elemental silicon, pair made of a substitutional S atom and a substitutional Te atom, charge +1, spin 1/2, about Cs symmetry, nucleus: Si with 4 Si at 2.35 to 2.36 Å, 3.87 Å from the atom with the most spin by HSE06 (remark: probably depends on the cell's size; sensitive to the k-mesh) → Voronoi spin population of the atom 0.009 electrons, l = 0 projected spin population in the atom's PAW sphere 0.002 electrons, integrated p spin density inside the atomic PAW sphere 0.001 electrons
non-crystalline Ga-Zn oxide of metal composition Ga:Zn = 2:1, Ga atom (bonded to 5 O; 3.60 Å from the defect) at an O vacancy with one H 2.0 Å away (charge -1; as H on metal; the missing O was bonded to 2 Ga and 2 Zn; the metals nearest to the vacant site are Ga at 1.5 Å, Zn at 1.6 Å, Ga at 2.0 Å, Zn at 2.7 Å and Zn at 2.8 Å) by HSE06 on r2SCAN geometries (remark: such values missed their lab check; a learned potential made the glass; metals trap two of the electrons) → C_Q(⁷¹Ga) -7.0 MHz
the reaction CH3CH2I* → C2H5* + I* on Mo(110) precovered with 5.3 Br per nm², 1.12 nm² cell by optB88-vdW//rev-vdW-DF2 (remark: not checked against measurements; the layer rearranges into a higher form than its reference, and a lower one may exist) → Δ_rE for separately adsorbed species -1.20 eV
an extra Ag atom in amorphous GeSe2, Fermi level at mid-gap by r2SCAN+rVV10 on r2SCAN geometries (remark: not checked against measurements; a learned potential made the glass; no lower charge was tried; the guest binds to a flaw of the glass in some cells) → charge state with the lowest formation energy -1 e
AlN(10-10) surface with each top-layer Al capped by one NH2 and each top-layer N by one H, band of the symmetric N-H stretch of weakly hydrogen-bonded NH2 bonded to Al (2 modes per cell) at the reacting site before the step N-H* + N-Hf(NH2)3* → (N)2Hf(NH2)2* + NH3 (earlier: HfCl4 binds at N-H and loses Cl as HCl, then NH3 replaces the grafted group's Cl with NH2, releasing HCl (three times)), 0.9 nm² supercell by PBEsol (remark: not checked against measurements; another conformer than in r2SCAN+rVV10) → integrated IR absorption intensity per cell, polarised along the surface normal 14 km/mol
hydroxylated m-HfO2(-111) with terminal and bridging OH coverages of 2.3 and 2.3 nm⁻², surface Hf atom (bonded to 6 O, and to Cl of the adsorbate; 1.5 Å below the adsorbate-free surface's top heavy atom; one of 2 alike) beside reacted WCl6 (split into Cl5W (on Hf and O) and Cl (on Hf)), 0.76 nm⁻² coverage by PBEsol ΔSCF on r2SCAN+rVV10 geometries (remark: its lab check passed, but had no case like this; its calibration, in a metal, may not carry over; other products may be lower; less sure for a transition metal in a compound) → Hf 4f7/2 binding energy (referenced to the vacuum level of the adsorbate-free surface, calibrated to one measured line) 21.03 eV
S_ad on the (100) face of Cu, 1.7 S/nm², most stable site by r2SCAN+rVV10 on rescaled rev-vdW-DF2 geometries (remark: the same calculation in rev-vdW-DF2 missed its lab check on pure metals) → S adsorption energy E_ads referenced to gas-phase H2S minus H2 (negative values are exothermic) -2.05 eV
amorphous In-Zn oxide (In:Zn = 1:2), O atom (bonded to 1 In and 3 Zn; 2.98 Å from the defect) at an O vacancy holding one H (charge -1; as H on metal; the missing O was bonded to 2 In and 2 Zn; nearest metals In at 1.9 Å, Zn at 2.1 Å, Zn at 2.1 Å, In at 2.2 Å and Zn at 3.5 Å) by HSE06 on r2SCAN geometries (remark: such values missed their lab check; a learned potential made the glass; it may ionize in a larger cell; metals trap two of the electrons, and in HSE06 such forms are almost never as stable as charge +1; the sign means little, as η is near 1) → ¹⁷O C_Q -1.79 MHz
the reactant complex of the gas-phase protolysis AlH(CH3)2 + CH3CH2OH → AlH(CH3CH2O)(CH3) + CH4, singlet by ωB97X-D3(BJ) → Al-C internuclear distance for the bond broken in going from reactants to products 1.98 angstrom, Mayer bond index of the Al-C bond that the reaction cleaves 1.02, H-O internuclear distance for the bond broken in going from reactants to products 0.97 angstrom, Mayer bond index of the H-O bond that the reaction cleaves 0.93, Al-O bond distance (bond that forms during the reaction) 2.01 angstrom, bond order (Mayer) of the Al–O bond formed on going from reactants to products 0.42
bulk crystalline NiO [Fm-3m], etch reaction NiO(s) + 2 Htfac(g) → Ni(tfac)2(g) + H2O(g) (tfac = trifluoroacetylacetonate) by rev-vdW-DF2//r2SCAN+rVV10 (remark: only r2SCAN+rVV10 has a lab check's verdict; another spin state is close in energy) → energy of the overall reaction per atom removed -0.42 eV
rock-salt zirconium(III) nitride, vacancy-assisted diffusion of substitutional F on N sites, path: the lowest for long-range travel by PBEsol (remark: not checked against measurements) → lowest eigenvalue of the saddle-point elastic dipole tensor relative to the orientation-averaged ground state (positive for lattice expansion) 4.0 eV, middle principal value of the elastic dipole difference between the transition state and the orientational average of the ground state, positive for expansion 9.3 eV, highest principal value of the activation elastic dipole tensor (saddle point minus orientation-averaged ground state, positive for expansion) 18.5 eV
amorphous mixed oxide of indium, gallium and zinc in the atomic proportions 2:3:1, Ga atom (neighbours O at 1.88, 1.91 and 1.91 Å; nearest metal Zn at 2.66 Å; 3.56 Å from the defect) with the most spin in its sphere at an O vacancy holding one H (charge 0; as H on metal; the missing O was bonded to 1 In, 2 Ga and 1 Zn; nearest metals Ga at 1.8 Å, Ga at 2.2 Å, In at 2.4 Å, Zn at 2.9 Å and Ga at 3.6 Å) by r2SCAN (remark: not checked against measurements; a learned potential made the glass; it may ionize in a larger cell; this method's Ga and In couplings were 30 to 70% too small in two measured radicals; the isotropic part lacks core polarization; this form is never the stable one in HSE06) → isotropic component of the ⁶⁹Ga hyperfine coupling tensor 2794 MHz, ⁶⁹Ga hyperfine tensor principal component with the smallest absolute value 2746 MHz, intermediate-magnitude principal value of the ⁶⁹Ga hyperfine tensor 2747 MHz, ⁶⁹Ga hyperfine principal value (largest in magnitude) 2889 MHz